Simulation summary

orthorhombic Cd2 La1 Pt1 in Cmcm by PET-MAD-S 1.6 (machine-learned potential) (remark: without LO-TO splitting) → highest Γ-point phonon frequency 134 cm-1
TaCu in P21/m, on the lattice of TaRh by PBEsol → N(E) within ~0.2 eV of EF 0.843 states/eV per atom, Fermi velocity averaged over the Fermi surface 3.722 10⁵ m/s, Hill-averaged shear modulus GH 43.61 GPa, VRH Young's modulus 119.0 GPa, νH 0.364, longitudinal wave speed cL in a polycrystal 3.948 km/s
orthorhombic Cd2 O4 Pt1 in Cmmm by PBEsol → θD from elastic constants 319.8 K
rhombohedral Ir1 Mg3 O6 in R-3, biaxial ε∥ = +2%, (0001) plane by LDA → N(E) within ~0.4 eV of EF 0.617 states/eV per atom
monoclinic Hf1 Se2 Te2 V1 in Cm by LDA → electron spin polarization in an energy window around EF 71.33 %, largest on-site spin moment 1.456 μB
monoclinic ordered Bi₂S₀.₅Te₂.₅ in Cm by GFN1-xTB (tight binding) (remark: without LO-TO splitting) → highest Γ-point phonon frequency 244 cm-1
tetragonal Bi1 Ga2 Ir4 Nb4 Sb1 in I-4, sheared by +4.5% between the [110] and [001] axes by r²SCANh+SOC → computed smallest direct gap 1.117 eV
monoclinic In1 Nb1 S3 in P2₁/m, biaxial ε∥ = -0.5%, (100) plane by LDA → N(E) within ~0.2 eV of EF 0.215 states/eV per atom